Calculations on Pb2(HF2)(PF6)F2 (P-1) with r2SCAN+rVV10 yield a Bader volume averaged over Pb sites of 20.9 Å3, a Bader volume averaged over P sites of 2.1 Å3, a Bader volume averaged over H sites of 0.8 Å3 and a Bader volume averaged over F sites of 13.4 Å3.

With DFT (r2SCAN), we obtain for columbite-type O₆V₂Zn a Bader volume averaged over Zn sites of 8.5 Å3, a Bader volume averaged over V sites of 6.4 Å3 and a Bader volume averaged over O sites of 11.5 Å3.

Calculations on Cs₃KO₆Te₂ (P-3m1) with r2SCAN+rVV10 yield a Bader volume averaged over Cs sites of 35.6 Å3, a Bader volume averaged over K sites of 18.7 Å3, a Bader volume averaged over Te sites of 26.4 Å3 and a Bader volume averaged over O sites of 18.3 Å3.

With DFT (r2SCAN), we obtain for PtRh₂Y₃Zn₃ (P-62m) a Bader volume averaged over Y sites of 15.1 Å3, a Bader volume averaged over Rh sites of 25.8 Å3, a Bader volume averaged over Pt sites of 25.0 Å3 and a Bader volume averaged over Zn sites of 16.3 Å3.